With r2SCAN+rVV10, we obtain for HgI$_6$InZr (space group P312) an average volume per atom of 44.0 Å3/atom.